DFT results

Crystal & Symmetry & Theory & Free-carrier plasma frequency [eV] & rms Fermi velocity ⟨v_F²⟩^(1/2) [×10⁵ m/s] & Resistivity–mean free path product (ρλ) [×10⁻¹⁶ Ω m²] & Minimum unscreened plasma frequency [eV] & Plasma frequency along the direction where it is highest [eV] & Product of resistivity and electron mean free path along the most favourable axis [×10⁻¹⁶ Ω m²] \\
\hline
rhombohedral BaAg$_2$Sn & R$\bar{3}$m, #166 & DFT (r2SCAN) & 4.03 & 7.76 & 24.4 & 2.23 & 4.68 & 18.8 \\
triclinic MnGeO & P1, #1 & DFT (r2SCAN) & 3.82 & 5.44 & 21.3 & 0.92 & 5.32 & 13.8 \\
tetragonal LaNi$_4$Cu$_8$ & I4/mmm, #139 & DFT (r2SCAN) & 3.56 & 3.67 & 15.1 & 3.45 & 3.62 & 15.0 \\
tetragonal Sc$_2$MgPt$_4$In & P4/mmm, #123 & DFT (r2SCAN) & 6.25 & 7.43 & 9.72 & 5.71 & 6.50 & 9.60 \\
orthorhombic Hf$_2$AgAu & Pmma, #51 & DFT (r2SCAN) & 3.76 & 4.56 & 17.4 & 3.03 & 4.27 & 13.9 \\
Hf6MnZn5 & Immm & DFT (r2SCAN) & 2.37 & 3.11 & 27.9 & 2.08 & 2.65 & 23.1 \\
CaPd2Sn & R-3m & DFT (r2SCAN) & 6.33 & 8.49 & 10.9 & 4.85 & 6.96 & 9.25 \\
monoclinic Pt$_3$AgZn$_6$ & P2$_1$/m, #11 & DFT (r2SCAN) & 5.80 & 8.08 & 12.5 & 4.38 & 7.38 & 8.11 \\